Compound & Space group & Case & Method & Remark & net magnetic moment of the simulation cell (spin only) [μ_B] \\
\hline
tetragonal RbNaMg$_{2}$P$_{2}$ & P4mm & neutral Na vacancy defect (Vac$_{\mathrm{Na}}$), 24 atoms/cell & r2SCAN & doubtful & 0.940 \\